First-principles data

reaction TiCpCl3* → Ti(cyclo[CCHCHCHCH])Cl3* + H* on Al-terminated γ-TiAl(110) precovered with 6.6 H per nm², A = 1.37 nm² by optB88-vdW//rev-vdW-DF2 (remark: the same calculation in rev-vdW-DF2 missed its lab check on clean surfaces' barriers; the layer has a lower arrangement that the search missed; counts from the reactant's rearranged layer; the top may be too high, as its layer is in a higher form than the reactant's; it binds differently on the clean surface) → E_TS(covered) − E_TS(clean), both relative to the gas phase -0.71 eV
reaction MoO2(acac)2* → MoO2(CH3C(O)CC(CH3)O)(acac)* + H* on Mo(110) precovered with 9.1 NH per nm², 1.75 nm² cell, acac: acetylacetonate by r²SCAN+rVV10//rev-vdW-DF2 (remark: the same calculation in rev-vdW-DF2 missed its lab check on clean surfaces' barriers; the layer has a lower arrangement that the search missed; the layer rearranges into a higher form than its reference, and a lower one may exist) → E_TS(covered) − E_TS(clean), both relative to the gas phase 1.30 eV
reaction Ru(C6H6)(tmm)* → Ru(tmm)* + C6H6* on Ru(0001) precovered with 7.5 CO per nm², 1.59 nm² cell, tmm: trimethylenemethane by RPBE//rev-vdW-DF2 (remark: the clean surface's value is doubtful; DFT didn't follow the whole path) → E_TS(covered) − E_TS(clean), both relative to the gas phase 0.87 eV
splitting of surface-bound SiH₃Cl into adsorbed SiH₃ and one chlorine adatom on the silicon-terminated (110) face of Mo₃Si precovered with 17.0 oxygen atoms per square nanometer, A = 1.35 nm² by optB88-vdW//rev-vdW-DF2 (remark: the same calculation in rev-vdW-DF2 missed its lab check on clean surfaces' barriers; the layer has a lower arrangement that the search missed; the barrier may be too high, as the path starts above the reactants' lowest state; the surface itself rearranges; counts from the reactant's rearranged layer; the top may be too high, as its layer is in a higher form than the reactant's; the search may have missed a lower arrangement of the layer; may include a further rebuilding of the surface; it binds differently on the clean surface) → E_TS(covered) − E_TS(clean), both relative to the gas phase 3.64 eV
the reaction CH3CH2OH* → CH3CH2O* + H* on Ir(111) precovered with 2.5 Me-amd per nm², 1.61 nm² cell, Me-amd: N,N'-dimethylacetamidinate by optB88-vdW//rev-vdW-DF2 (remark: the same calculation in rev-vdW-DF2 missed its lab check on clean surfaces' barriers; it binds differently on the clean surface; the clean surface's cell may differ in width) → E_TS(covered) − E_TS(clean), both relative to the gas phase -0.13 eV
the reaction RhCl(CO)2* + B* → Rh(CO)2* + BCl* on Rh(211) precovered with 10.3 B per nm², 1.07 nm² cell by r²SCAN+rVV10//rev-vdW-DF2 (remark: the same calculation in rev-vdW-DF2 missed its lab check on clean surfaces' barriers; the surface itself rearranges; the clean surface was searched harder than the layer; the slab's lower magnetic state isn't used) → E_TS(covered) − E_TS(clean), both relative to the gas phase 1.08 eV
the reaction Ta(CH3)3Cl2* → Ta(CH3)2Cl2* + CH3* on Si-terminated TaSi2(10-12) precovered with 7.9 Cl per nm², 1.53 nm² cell by optB88-vdW//rev-vdW-DF2 (remark: the same calculation in rev-vdW-DF2 missed its lab check on clean surfaces' barriers; the surface itself rearranges; counts from the reactant's rearranged layer; the top may be too high, as its layer is in a higher form than the reactant's; may include a further rebuilding of the surface; DFT didn't follow the whole path; it binds differently on the clean surface) → E_TS(covered) − E_TS(clean), both relative to the gas phase 1.11 eV
reaction SiH3N(CH3)2* → N(CH3)2* + SiH3* on Si-terminated C54-TiSi2(111) precovered with 3.9 (Cp) per nm², A = 1.82 nm² by r²SCAN+rVV10//rev-vdW-DF2 (remark: the same calculation in rev-vdW-DF2 missed its lab check on clean surfaces' barriers; the layer has a lower arrangement that the search missed; the surface itself rearranges; the layer rearranges into a higher form than its reference, and a lower one may exist; getting through the layer probably has a higher barrier; it binds differently on the clean surface; the clean surface's cell may differ in width; the clean surface's value is doubtful) → E_TS(covered) − E_TS(clean), both relative to the gas phase 1.39 eV
the reaction SiH3CH3* → CH3* + SiH3* on Si-terminated NiSi2(111) precovered with 5.2 CH2CHCH2 per nm², 1.15 nm² cell by RPBE//rev-vdW-DF2 (remark: the layer has a lower arrangement that the search missed; the barrier may be too high, as the path starts above the reactants' lowest state; the layer rearranges into a higher form than its reference, and a lower one may exist; the search may have missed a lower arrangement of the layer; it binds differently on the clean surface) → E_TS(covered) − E_TS(clean), both relative to the gas phase 2.30 eV
the reaction Al(CH3)2Cl* → Al(CH3)2* + Cl* on Al-terminated RuAl(100) precovered with 1.9 dmbd per nm², 1.61 nm² cell, dmbd: 2,3-dimethylbutadiene by RPBE//rev-vdW-DF2 (remark: the barrier may be too high, as the path starts above the reactants' lowest state; the saddle has no imaginary mode on a rigid slab; the clean surface's cell may differ in width) → E_TS(covered) − E_TS(clean), both relative to the gas phase 0.58 eV
the reaction Co(tmeda)Cl2* → Co(CH3N(CH2)CH2CH2N(CH3)CH3)Cl2* + H* on Si-terminated CoSi2(111) precovered with 8.1 Cl per nm², 1.49 nm² cell, tmeda: tetramethylethylenediamine by optB88-vdW//rev-vdW-DF2 (remark: the same calculation in rev-vdW-DF2 missed its lab check on clean surfaces' barriers; the barrier may be far too high, as the path may not begin at the reactant's lowest pose; the surface itself rearranges; the clean surface was searched harder than the layer; it binds differently on the clean surface) → E_TS(covered) − E_TS(clean), both relative to the gas phase 2.28 eV
dissociation of adsorbed Si₂Cl₆ into adsorbed SiCl₂SiCl₃ and adsorbed Cl on the Si-terminated (011) surface of IrSi (b < a < c setting) precovered with 7.6 Si per nm², A = 1.57 nm² by RPBE//rev-vdW-DF2 (remark: it binds differently on the clean surface) → E_TS(covered) − E_TS(clean), both relative to the gas phase -0.39 eV